DFT results

intermetallic Mg₃RuZn₈ [P3m1, No. 156] | r²SCAN | real part ε1 of the complex permittivity for 633 nm light -0.09 | imaginary dielectric function ε2(633 nm) 39
Sc6BS5 [C2/m] | r²SCAN | real part ε1 of the complex permittivity for 633 nm light 2.4 | imaginary dielectric function ε2(633 nm) 7.6
AgAu4Zn10 [R-3m] | r²SCAN | real part ε1 of the complex permittivity for 633 nm light -17 | imaginary dielectric function ε2(633 nm) 7.0
Y2NiCu3Ge4 [P-4m2] | r²SCAN | real part ε1 of the complex permittivity for 633 nm light -2.4 | imaginary dielectric function ε2(633 nm) 17
GeLa₂Pt₄Sb₃ [P4̄m2, No. 115] | r²SCAN | real part ε1 of the complex permittivity for 633 nm light 3.8 | imaginary dielectric function ε2(633 nm) 16
intermetallic CaCu₃Al₂ [Cmmm, No. 65] | r²SCAN | real part ε1 of the complex permittivity for 633 nm light -6.1 | imaginary dielectric function ε2(633 nm) 8.9
Cu₂GeS₂Se [Imm2, No. 44] | r²SCAN | real part ε1 of the complex permittivity for 633 nm light 8.5 | imaginary dielectric function ε2(633 nm) 6.6
intermetallic Sr₈Ag₃Au₂ [Cmmm, No. 65] | r²SCAN | real part ε1 of the complex permittivity for 633 nm light -9.0 | imaginary dielectric function ε2(633 nm) 6.6